Calculated properties

DFT-r2SCAN predicts that the nickel copper antimonide Ni₉CuSb₂ (P4/mmm, No. 123) (remark: metallic, and in good metals electrons carry most of the heat) has a Pugh ratio (K/G) of 2.23, a speed of longitudinal sound waves of 5.61 km s⁻¹, a transverse sound velocity of 2.97 km s⁻¹, an average sound velocity of 3.32 km s⁻¹, a Debye temperature of 432 K and an amorphous limit of the lattice thermal conductivity of 1.2 W/(m·K).